Computed values

We ran DFT (LDA) on NbSi in P2$_1$3, no. 198 (remark: doubtful: it includes the strain energy of another functional's geometry) and found that its energy relative to the Cmcm structure is 106.9 meV/atom.

We ran DFT-r2SCAN on MgMoO$_4$ in I4$_1$/amd, no. 141 (remark: doubtful: it includes the strain energy of another functional's geometry) and found that its energy relative to the Cmcm structure is 80.15 meV/atom.

When ZrSi in F-43m is calculated with WC (remark: doubtful: it includes the strain energy of another functional's geometry), the energy relative to the Cmcm structure is 1479 meV/atom.